Computed values

DFT-r2SCAN run on In-Ga-Zn oxide (amorphous, 3:2:1 metal atomic ratio), Ga atom (bonded to 5 O; 3.21 Å from the defect) at an O vacancy holding two H (charge +2; as one H on metal and a hydroxyl; the missing O was bonded to 2 In, 1 Ga and 1 Zn; nearest metals Zn at 1.8 Å, Ga at 1.9 Å, In at 2.8 Å, In at 2.8 Å and In at 3.2 Å) (remark: not checked against measurements; a learned potential made the glass; without the cell's charged background, about 0.2 eV higher per unit of positive charge; with the core hole its sign may differ) finished: initial-state gallium 1s core-electron binding energy minus its mean value in the film without defects = 0.20 eV, initial-state ΔBE(Ga 1s) vs. the same atom without the defect = 0.19 eV
r2SCAN+rVV10//rev-vdW-DF2 run on dissociation of adsorbed N₂H₄ into adsorbed NH₂NH and H on CO-precovered Rh(111) (9.9 CO per nm²), slab area 1.01 × 10⁻¹⁴ cm² per cell (remark: the same calculation in rev-vdW-DF2 missed its lab check on clean surfaces' barriers; any barrier to entering the layer is left out; the slab's lower magnetic state isn't used) finished: transition-state energy referenced to the vapor-phase reactant = -0.87 eV
ωB97M-V//ωB97X-D3(BJ) run on O + Al(CH₃)₂Cl → OH + Al(CH₂)(CH₃)Cl (abstraction, gas phase) finished: ΔH of reaction at 298 K = -15.9 kJ/mol, reaction Gibbs free energy (T = 100 °C, p = 1 bar) = -24.5 kJ/mol, reaction Gibbs free energy (T = 200 °C, p = 1 bar) = -27.4 kJ/mol, reaction Gibbs free energy (T = 300 °C, p = 1 bar) = -30.5 kJ/mol, reaction Gibbs free energy (T = 400 °C, p = 1 bar) = -33.7 kJ/mol
DFT-r2SCAN run on tetragonal SrTiO₃, point defect Pd_Ti, total magnetic moment 0 μB for q = 0 and 1 μB for q = -1 (remark: depends on the cell's size; may include a distortion of the host itself; such barriers missed their lab check, and real ones can be far lower) finished: classical electron capture barrier at charge 0 from the configuration coordinate diagram = 0.07 eV, classical h⁺ capture barrier (CCD curve crossing, q_initial = -1) = 0.16 eV
PBEsol on HSE06 geometries run on alpha-Al₂O₃, Si_Al-N_O associate, charge +1, spin 1/2, about C1 symmetry, nucleus: Al with 5 O at 1.86 to 1.97 Å and 1 N at 1.93 Å, 1.93 Å from the atom with the most spin finished: ²⁷Al CQ = -3.19 MHz, Voronoi atomic spin population ρ = 0.001 electrons
r2SCAN+rVV10//rev-vdW-DF2 run on CCHC(O)O* dissociation into CHC* and CO₂* on Pt(111) (remark: not checked against measurements) finished: reaction energy at infinite separation of the adsorbed species = 0.21 eV
r2SCAN on HSE06 geometries run on HfO2 (space group Pca21), Al on Hf's site next to Si on Hf's site, charge 0, spin 1/2, about C1 symmetry, nucleus: Al with 5 O at 1.86 to 1.95 Å, part of the defect, 1.95 Å from the atom with the most spin (remark: a lower, rearranged state exists; the electron may be partly the host's own; the isotropic part lacks core polarization) finished: a_iso(²⁷Al) = -24.9 MHz, ²⁷Al anisotropic hyperfine constant b (A∥ = a + 2b) = 0.67 MHz
rev-vdW-DF2//r2SCAN+rVV10 run on O₂/monolayer MoSe₂, freestanding, coverage 0.66 per nm², reacted: split into O (on Mo) and SeO (with Se from the surface, unbound), 1 O-O bond opened (remark: not checked against measurements; other products may be lower) finished: ΔE_ads, reactive, from the gas phase (exothermic < 0) = -1.36 eV
DFT-r2SCAN run on cubic MgO (space group Fm3̄m, No. 225), Li_Mg-F_O associate, charge state 0 (remark: such values missed their lab check, which had only other elements) finished: initial-state contribution to the Mg 2p XPS binding-energy shift from the pristine crystal, averaged over 4 atoms 2.4 Å from the defect centre = 0.31 eV, initial-state Mg 2p core-level shift ΔEB with respect to the perfect crystal for the atom at 3.3 Å from the defect centre = 0.33 eV, initial-state contribution to the Mg 2p XPS binding-energy shift from the pristine crystal, averaged over 4 atoms 3.7 Å from the defect centre = -0.09 eV
r2SCAN on r2SCAN+rVV10 geometries run on bare NiSi(010), in the setting Pnma, whose b is the shortest axis, surface Ni atom (bonded to 4 Si, and to Mg of the adsorbate; level with the adsorbate-free surface's top heavy atom) beside adsorbed MgCp2 (with a ligand detached from its metal), coverage 0.89 per nm² (remark: the thin slab distorts; the surface is metastable, as it has a lower form; partly dissociated, with a bond stretched by over 18%; at best metastable, as a reacted form is lower) finished: Q_Bader of Ni (ground state) = -0.66 e, atoms-in-molecules (AIM) charge on Ni with the core vacancy present and its charge counted = -0.22 e
detailed balance with unit sticking on optB88-vdW//rev-vdW-DF2 run on Al(N(CH3)2)2(acac) adsorbed on Al-terminated NiAl(100), acac: acetylacetonate (remark: the same calculation in rev-vdW-DF2 missed its lab check on binding energies) finished: log10(k_des/s⁻¹) at 200 °C = -23.4, log10(k_des/s⁻¹) at 300 °C = -15.5, log10(k_des/s⁻¹) at 400 °C = -10.0
DFT-r2SCAN run on molybdenite (MoS₂) (space group P6₃/mmc, No. 194), Ti_Mo-Cl_S associate, 2H, expt. lattice, -1 charge state (remark: such values missed their lab check, which had only other elements) finished: average initial-state S 2p core-level shift (CLS, binding-energy scale) from pristine bulk for 2 atoms in the shell 2.5 Å from the defect center, lower in value of the shell's 2 environments = -0.93 eV, initial-state S 2p core-level shift (CLS, binding-energy scale) from pristine bulk for one atom in the shell 2.5 Å from the defect center, higher in value of the shell's 2 site classes = -0.86 eV, initial-state contribution to the Mo 3d XPS binding-energy shift from the pristine crystal, averaged over 2 atoms 2.6 Å from the defect centre = -0.35 eV, average initial-state S 2p core-level shift (CLS, binding-energy scale) from pristine bulk for 2 atoms in the shell 3.4 Å from the defect center, lower in value of the shell's 2 environments = -0.92 eV, average initial-state S 2p core-level shift (CLS, binding-energy scale) from pristine bulk for 2 atoms in the shell 3.4 Å from the defect center, higher in value of the shell's 2 environments = -0.34 eV, initial-state contribution to the Mo 3d XPS binding-energy shift from the pristine crystal, averaged over 2 atoms 3.4 Å from the defect centre = -0.54 eV
r2SCAN+rVV10//rev-vdW-DF2 run on AlF₂ at Al-terminated ZrAl₃(110) (D0₂₃ phase) (remark: the same calculation in rev-vdW-DF2 missed its lab check) finished: formation energy relative to Al(s), HF(g) and H₂(g) = -3.99 eV
RPBE//r2SCAN+rVV10 run on hydroxylated (101) surface of α-cristobalite SiO₂, 4.9 OH nm⁻², all single silanols, reaction O-H* + Mn(iPr-amd)2 → O-Mn(iPr-amd)* + HiPr-amd (first ligand exchange; iPr-amd = N,N'-diisopropylacetamidinato), slab model with a 1.63 nm² lateral cell (remark: not checked against measurements; a second program differs on some of this step's energies) finished: net reaction energy including product desorption, from separated reactants to separated products = 0.07 eV, reaction energy from separated reactants to adsorbed products, before desorption = 0.79 eV, energy cost of desorbing the gaseous product from the surface = -0.72 eV
r2SCAN ΔSCF on r2SCAN+rVV10 geometries run on CoSi₂(111) (bare, Si-Co-Si termination), F atom (bonded to Si of the surface) of reacted hexafluorobutadiene (split into C4F5 (on Co and Si) and F (on Si)), coverage = 0.91/nm2 (remark: not checked against measurements; other products may be lower) finished: ΔEB(F 1s) + Φ(adsorbate-free surface), relative to gaseous C₄F₆ F bonded to C at 1.35 Å = -3.92 eV, initial-state part of the F 1s shift (relative to F bonded to C in gaseous C4F6, F-C 1.35 Å, after adding the adsorbate-free surface's work function) = -1.11 eV, final-state (screening) part of the F 1s shift (relative to F bonded to C in gaseous C4F6, F-C 1.35 Å, after adding the adsorbate-free surface's work function) = -2.81 eV
rev-vdW-DF2 run on TS geometry for migration of atomic fluorine into the ScSi(010) surface terminated by Sc, axes c < a < b, 1.7 F atoms/nm², between its most stable site up to 2.15 Å deep and that 2.15 to 4.3 Å deep finished: largest shift in a host atom's position = 0.57 angstrom, lattice distortion energy of the host = 1.33 eV
DFT-r2SCAN run on c-Si, Sb_Si-Bi_Si associate, total magnetic moment 1 μB for q = +1 and 0 μB for q = 0 (remark: it has rearranged away from the named sites; the pair isn't bound at some charges; such values missed their lab check) finished: reorganisation energy λ for q = +1, starting at the q = 0 equilibrium geometry = 0.38 eV
r2SCAN+rVV10 run on Ge(100)-(2×1), with one H on each dimer atom, reaction Ge-H* + SiCl4 → Ge-Cl* + SiHCl3 (ligand's swap with surface hydrogen), 1.28 nm² cell finished: Ge-Cl bond length of the newly formed bond in the product = 2.19 angstrom
r2SCAN+rVV10 run on polar orthorhombic (Pca21) ZrO2 with Ce on 12.5% of the cation sites, (001) film at 0% biaxial strain, one quasi-random Zr28Ce4O64 cell, uniform polarization reversal with the polar and spacer layers swapping roles finished: mean anion travel with respect to the cation sublattice = 0.528 angstrom, average dynamical charge per anion along the switching path = -1.95 e
r2SCAN with a full core hole run on In-Ga-Zn oxide (amorphous, 1:2:1 metal atomic ratio), mean spectrum of 8 random O atoms, defect-free, melt-quenched sample 7, broadened by 1 eV, energy scale aligned to the experimental peak of ZnO (remark: not checked against measurements; a learned potential made the glass) finished: peak absorption cross section at the oxygen K edge (1st peak out of 2) = 0.94 Mb, O K-edge absorption cross section at the 2nd of 2 peaks = 0.92 Mb
HISS run on rutile (TiO₂), point defect Os_Ti, total magnetic moment 2 μB for q = +2 and 3 μB for q = +1 (remark: the carrier changes its orbital on the way; depends on the cell's size; the host also self-traps holes; such barriers missed their lab check, and real ones can be far lower) finished: activation barrier for capture of a hole at charge +1, Marcus model = 0.06 eV
r2SCAN on HSE06 geometries run on wurtzite GaN (space group P63mc), Zn on Ga's site next to a vacancy of Ga, charge -1, spin 3/2, about C1 symmetry, nucleus: Ga with 4 N at 1.93 to 1.95 Å, 5.16 Å from the atom with the most spin finished: Voronoi atomic spin population ρ = -0.005 electrons
HSE06-D3(BJ)//r2SCAN+rVV10 with a ωB97M-V cluster correction run on dimerized Si₀.₅Ge₀.₅(100)-(2×1) with all dimer atoms singly capped by chlorine, etch step (*Ge)2SiCl2 + H(g) → (*Ge)SiHCl2 + *Ge• (H• breaking the Si-Ge back bond, from the Si side; once the site has reacted with 1 Cl2), reactant geometry around one Si of the site: r(Si-Cl) = 2.03, 2.09 Å, r(Si-Ge) = 2.37, 2.43 Å, the 2.43 Å bond dissociates, in-plane cell area 1.22 nm² (remark: not checked against measurements; includes the strain of a crowded layer; one random arrangement of the alloy) finished: E_ads of the reactant (negative if bound) = 0.01 eV, product energy relative to the separated reactants = -1.72 eV
DFT-HSE06 run on Ta3N5 (space group Cmcm), Rh on Ta's site, on the 8f site with 6 N neighbours at a mean 2.09 Å (remark: this charge state isn't settled) finished: shortest Rh–N bond length, q = +2 = 1.98 angstrom, magnitude of the Rh displacement from its lattice site for defect charge +2 = 0.20 angstrom, shortest Rh–N bond length, q = -2 = 2.07 angstrom, magnitude of the Rh displacement from its lattice site for defect charge -2 = 0.11 angstrom